Computed values

According to r2SCAN+rVV10, Al-doped, O-deficient tetragonal Hf₀.₂₅Zr₀.₇₅O₂ (P42/nmc) with Al on 6.25% of cation sites and compensating vacancies on 1.56% of O sites (σ = 0, single SQS configuration, Zr₂₃Hf₇Al₂O₆₃) (remark: this method missed its lab check; the cell is held, and may deform if free) has a direction-averaged clamped-strain static permittivity of 50.2, a smallest principal component of the clamped static dielectric tensor of 18.8, an intermediate principal static dielectric constant at constant strain of 46.6 and a highest principal static k value at fixed strain of 85.1.

At the HSE06 level, the point defect C_Al in corundum (Al₂O₃) (net spin moment: 1 μB for charge +2, 0 μB for charge +1) shows a generalised configuration coordinate offset ΔQ between the +2 and +1 charge states of 1.57 amu^½ Å and a peak atomic displacement for the +2/+1 charge-state pair of 0.15 Å.

At the harmonic transition-state theory on RPBE//rev-vdW-DF2 level, the reaction Hf(CpH)Cl* → Hf(CpH)* + Cl* on Hf/N-terminated HfN(100) shows a base-10 logarithm of the forward reaction rate constant in s⁻¹ at 200 °C of 3.3, a base-10 logarithm of the forward reaction rate constant in s⁻¹ at 300 °C of 5.0, a base-10 logarithm of the forward reaction rate constant in s⁻¹ at 400 °C of 6.1 and a log10 of the reverse rate coefficient in s⁻¹ per surface site at 300 °C, for unit coverages of the reacting species of 7.7.

At the rev-vdW-DF2 level, Nb on N's site in free-standing monolayer h-BN (remark: the same atoms are lower as another defect; depends on the cell's size; a lower bound, as the guest's own compounds aren't counted; not checked against measurements) shows an E^f(q = 0) at the B-rich limit, Nb chemical potential set by bulk bcc Nb of 8.14 eV and an E^f(q = 0) at the N-rich limit, Nb chemical potential set by bulk bcc Nb of 10.69 eV.

According to optB88-vdW on rev-vdW-DF2 geometries, an ordered monolayer of the aminosilane C15H36N2Si (O-H* + R-SiMe2(NMe2) → O-SiMe2R* + HNMe2, R = 11-aminoundecyl) on α-quartz SiO2(0001) with 9.7 geminal silanols per nm² (3.25 molecules per nm², 2 per cell) (remark: this kind of calculation missed its lab check; such changes were mostly too negative) has a change in work function after coating, taken as the vacuum-level step with band bending neglected of -0.93 eV.

At the LAK on r2SCAN geometries level, a Ga atom (bonded to 4 O; to 5 O without the defect; 3.83 Å from the defect) at interstitial H (charge -1; as a hydroxyl; nearest metals Ga at 2.3 Å, Ga at 2.5 Å, Ga at 2.6 Å, Ga at 2.7 Å and Ga at 2.7 Å) in amorphous indium gallium oxide with an atomic In:Ga ratio of 1:5 (remark: such values missed their lab check; a learned potential made the glass; metals trap two of the electrons, and in HSE06 such forms are almost never as stable as charge +1; includes a lasting rearrangement of the glass) shows a C_Q(⁷¹Ga) of -23.2 MHz.

According to HSE06 on r2SCAN geometries, an O atom (bonded to 3 Ga; 3.54 Å from the defect) at an O vacancy holding one H (charge -1; as H on metal; the missing O was bonded to 3 Ga; nearest metals Ga at 1.4 Å, Ga at 1.7 Å, Ga at 2.1 Å, Ga at 3.1 Å and Ga at 3.5 Å) in amorphous-phase Ga₂O₃ (remark: such values missed their lab check; a learned potential made the glass; metals trap two of the electrons) has a ¹⁷O C_Q of 5.44 MHz.

According to ωB97X-D3(BJ), the transition structure for formation of SiH₂(CH₃)₂ and GeH₃CH₃ via gas-phase ligand exchange of SiH(CH₃)₃ with GeH₄ (reaction path with 2S+1 = 1) has a length of the breaking Si–C bond of 2.19 Å, a Mayer bond order of the breaking Si–C bond of 0.59, a length of the breaking Ge–H bond of 1.79 Å, a Mayer bond order of the breaking Ge–H bond of 0.37, a r(Si–H) for the bond being formed of 1.68 Å and a forming-bond Si-H Mayer BO of 0.45.

At the transition-state theory on r2SCAN+rVV10 with PBEsol's prefactor level, a single Hf adatom at an A step (with a square microfacet) of Ru(0001) (remark: this method missed its lab check on barriers; the slab's magnetism may be an artefact; the prefactor is assumed, and may be tenfold off) shows an exchange rate per path for step descent at 25 °C of 1.1e+06 s⁻¹, an exchange rate per path for step descent at 100 °C of 1.9e+07 s⁻¹, an exchange rate per path for step descent at 250 °C of 5e+08 s⁻¹ and an exchange rate per path for step descent at 400 °C of 3.1e+09 s⁻¹.

At the LAK on r2SCAN geometries level, an O atom (bonded to 2 In and 2 Ga; 2.72 Å from the defect) at interstitial H (charge -1; as H on metal; nearest metals Ga at 1.6 Å, Ga at 1.8 Å, Ga at 2.9 Å, Ga at 3.1 Å and In at 3.2 Å) in amorphous indium gallium oxide with an atomic In:Ga ratio of 1:2 (remark: such values missed their lab check; a learned potential made the glass; usually not the lowest form at this charge; includes a lasting rearrangement of the glass) shows a ¹⁷O C_Q of 2.83 MHz.

According to r2SCAN, the (V_Si–Oᵢ) defect complex in 4H-SiC (Si k-site, spin moment 1 μB at q = -1, 0 μB at q = -2, not the ground-state structure at q = -1 but a metastable one) (remark: the same atoms are lower as another defect; this method missed its lab check) has a trap level E_t − E_v (-1/-2) of 2.26 eV and a trap depth E_c − E_t (-1/-2) of 0.35 eV.

At the LAK ΔSCF on r2SCAN geometries level, an In atom (with a share of the trapped electrons; neighbours O at 2.14, 2.19, 2.24 and 2.38 Å; nearest metal Zn at 2.84 Å; 1.81 Å from the defect) at an O vacancy holding one H (charge -1; as H on metal; the missing O was bonded to 2 In and 2 Zn; nearest metals Zn at 1.8 Å, In at 1.8 Å, Zn at 2.3 Å, In at 2.3 Å and Zn at 3.3 Å) in amorphous In-Zn oxide (In:Zn = 2:1) (remark: not checked against measurements; a learned potential made the glass; the structure isn't a minimum in HSE06; it may ionize in a larger cell; metals trap two of the electrons, and in HSE06 such forms are almost never as stable as charge +1; without the cell's charged background, about 0.2 eV higher per unit of positive charge) shows a core-electron binding energy shift ΔCEBE of In 3d from the In mean in the defect-free film of -0.57 eV.

At the RPBE//rev-vdW-DF2 level, Mo(C₆H₆)₂* dissociation into Mo(C₆H₆)* and C₆H₆* on O-precovered Mo(110) (4.6 O/nm²) (surface cell area 1.75 nm²) (remark: the path may rise further; any barrier to entering the layer is left out; only an estimate, as no saddle converged) shows an E_TS − E(gas-phase reactant) of 0.86 eV.

According to r2SCAN+rVV10, one Ar atom in vitreous ZrSiO₄ (at one cell's bottleneck, in a ring of 1 Zr, 6 Si and 7 O atoms, centred 1.68 Å from the nearest atom of the undisturbed glass, closest contact Ar to O 2.60 Å, at the transition state) (remark: a learned potential made the glass) has an ω_harm of the guest (highest mode, fixed host) of 300 cm^-1 and a 2nd highest harmonic frequency of the guest (host atoms fixed) of 220 cm^-1.

At the r2SCAN with half a core hole level, an O atom (of a hydroxyl; neighbours Ga at 1.91 Å (which has 4 O), Ga at 1.93 Å (5 O); H at 0.983 Å; 0.98 Å from the defect) at interstitial H (charge +1; as a hydroxyl; nearest metals Ga at 2.4 Å, Ga at 2.4 Å, Ga at 2.8 Å, Zn at 2.9 Å and Ga at 3.0 Å) in amorphous In-Ga-Zn oxide (In:Ga:Zn = 1:4:1) (1 eV broadening, energy scale calibrated to ZnO's measured peak) (remark: such values missed their lab check; a learned potential made the glass) shows an O K-edge absorption threshold (taken at a cross-section of 0.25 Mb) of 534.54 eV, an absorption-weighted mean photon energy ⟨E⟩ at the O K edge from 528 to 548 eV of 540.38 eV and a photon energy hν of the single maximum in the O K-edge photoabsorption cross-section of 539.8 eV.

At the r2SCAN+rVV10 level, GaN in the flat-layer P6_3/mmc-type hexagonal structure (planarity imposed), with Mg on 16.7% and Hf on 16.7% of cation sites (on a wurtzite-phase (0001) template at -2% epitaxial strain, single quasirandom Ga₃₂Mg₈Hf₈N₄₈ supercell) shows a CN_eff(Ga) of 3.1, a mean bond length around Ga of 1.833 Å, a CN_eff(Mg) of 3.4, a mean bond length around Mg of 1.951 Å, a CN_eff(Hf) of 4.0 and a mean bond length around Hf of 2.011 Å.